transition-state theory on rev-vdW-DF2//r2SCAN+rVV10 run on hydrogen-passivated Si(100)-2×1 surface with one H bonded to each dimer Si atom, reaction Si-H* + SiH4 → Si-SiH3* + H2 (ligand exchange on a hydrogen-ended surface), lateral cell size 1.18 nm² (remark: not checked against measurements) finished: log10 of the rate constant of crossing the barrier in s⁻¹ (from the adsorbed state, 300 °C) = -8.7, log10 of the rate constant of crossing the barrier in s⁻¹ (from the adsorbed state, 400 °C) = -5.7
transition-state theory on HSE06-D3(BJ)//r2SCAN+rVV10 with a ωB97M-V cluster correction run on α-cristobalite SiO₂(101) surface with 4.9 single silanols/nm², etch step (*O)Si(OH)3 + H2O(g) + NH3(g) → *OH + NH3(g) + Si(OH)4(g) (H2O breaking the last Si-O back bond, with NH3 as the proton's relay; once the site has reacted with 2 H2O), 1.63 nm² slab model (remark: r2SCAN+rVV10 missed its lab check on barriers; the products lie above the transition state) finished: log10 of the rate constant of crossing the barrier in s⁻¹ (from the adsorbed state, 25 °C) = -7.8, log10 of the rate constant of crossing the barrier in s⁻¹ (from the adsorbed state, 250 °C) = 0.6, log10 of the rate constant of crossing the barrier in s⁻¹ (from the adsorbed state, 600 °C) = 5.1
transition-state theory on HSE06-D3(BJ)//r2SCAN+rVV10 run on otherwise H-covered Si(110), reaction SiH3CH3(g) → SiH2CH3* + H* (dissociative adsorption; SiH2CH3 goes to the Ge atom and H to the Si atom) at two bonded surface atoms (bare Si and bare Ge), 1.25 nm² cell (remark: r2SCAN+rVV10 missed its lab check on barriers) finished: log10 of the rate constant of crossing the barrier in s⁻¹ (from the adsorbed state, 800 °C) = 10.2, log10 of the rate constant of crossing the barrier in s⁻¹ (from the adsorbed state, 1000 °C) = 10.5